formula, symmetry, case, functional, remark, result
polar orthorhombic (Pca21) Hf0.5Zr0.5O2 with Gd on 6.25% of the cation sites and compensating vacancies on 1.56% of the O sites, -, "(001) film at +3% biaxial strain, one quasi-random Hf15Zr15Gd2O63 cell, single domain, axis 1 the long one and 3 along the polarization as counted from fluorite", r2SCAN+rVV10, -, clamped-ion piezoelectric constant e33 0.52 C/m²; internal-strain part of the piezoelectric constant e33 -3.00 C/m²; clamped-ion elastic constant C33 397 GPa
electron-attachment-induced dissociation of gaseous PtCl into Cl⁻ and a neutral platinum atom, -, -, ωB97M-V//ωB97X-D3(BJ), not checked against measurements; a ground state's spin is unsure, thermochemical threshold energy at 0 K -0.18 eV
surface reaction CH3CH2OH_ads → CH3CHOH_ads + H_ads on single-crystal W(110), -, -, RPBE//rev-vdW-DF2, -, activation barrier from the adsorbed reactant 0.86 eV; energy of the transition state relative to the gas-phase reactant 0.59 eV
V_O in amorphous Ga-Zn-O (Ga:Zn = 2:1 at. ratio), -, -, HSE06 (relaxed in HSE06), a learned potential made the glass; probably too shallow; leaves out levels buried in the valence band, standard deviation over sites of the filled Kohn-Sham defect level (charge 0) 0.35 eV
B3 (zinc blende) Al0.75Sc0.25N containing 18.8 at.% substitutional Zn (cation-site basis) and 6.25% compensating V_N (N-site basis), -, "unstressed, disorder represented by a single Al27Sc12Zn9N45 quasirandom cell", LDA, not checked against measurements, lattice constant a 4.499 Å
GaAs, -, "O-vacancy pair (O_As–v_Ga), charge -1, spin 1/2, about Cs symmetry, nucleus: Ga with 4 As at 2.44 to 2.47 Å, 2.44 Å from the atom with the most spin, mean of 2 alike", DD-PBE0 on HSE06 geometries, -, net spin on the atom (in its Voronoi cell) 0.008 electrons
BAs, F-43m, "30° Shockley partial, Burgers vector 1/6⟨112⟩, line along ⟨110⟩, glide plane (111), core structure: shuffle set, without the glide set's core column, dipole array with cores 16 Å apart", r²SCAN, not checked against measurements, smallest bond angle (at the As core) 103 degrees; largest bond angle (at the As core) 117 degrees; lowest change in an atom's Voronoi volume from the bulk (at the As core) -3.9 %; highest change in an atom's Voronoi volume from the bulk (at the As core) 31.3 %
dissociation of adsorbed Mo(N(CH3)2)4 into adsorbed Mo(N(CH3)2)3 and N(CH3)2 on Si-terminated Mo3Si(110), -, -, rev-vdW-DF2, this method missed its lab check; no saddle was found on the path, energy of the proposed path's top relative to the gas-phase reactant -1.00 eV